Simulation summary

single Co adatom on Al(111) with 0.25 ML Ge substituted into the top layer
functional: r2SCAN+rVV10
remark: the adatom is metastable, as it's lower once it enters or rearranges the surface; functionals disagree on its spin; the added element's arrangement is assumed
energy change on exchange with a surface atom: -2.152 eV

single W adatom on Mo(110) with 0.25 ML Sb substituted into the top layer
functional: r2SCAN+rVV10
remark: a lower site may have been missed; the adatom is metastable, as it's lower once it enters or rearranges the surface; the adatom is partly embedded, or the surface buckles under it; the added element's arrangement is assumed
energy change on exchange with a surface atom: -3.368 eV